Computed values

At the r²SCAN+rVV10 level, amorphous Nb37W36La20Si7 oxide (remark: a learned potential made the glass) shows a longitudinal sound velocity vl of 3.38 km/s and a transverse sound velocity of 1.88 km/s.
At the DFT (r2SCAN) level, W0.8Cu0.15P0.05 glass (remark: a learned potential made the glass) shows a ρKG(300 K) of 150 μΩ·cm.
At the r²SCAN+rVV10 level, amorphous Si81Al12B7 oxide (remark: a learned potential made the glass; the cells have voids) shows an amorphous limit of thermal conductivity (Cahill–Pohl) at 300 K of 1.0 W/(m K), a high-temperature amorphous limit of thermal conductivity (Cahill–Pohl) of 1.1 W/(m K), a longitudinal sound velocity vl of 5.62 km/s and a transverse sound velocity of 3.41 km/s.
At the DFT (r2SCAN) level, amorphous Ta0.65N0.35 (remark: a learned potential made the glass; some cells are partly ordered) shows a cv (harmonic, 500 K) of 0.190 J/(g K) and a cv (harmonic, 600 K) of 0.193 J/(g K).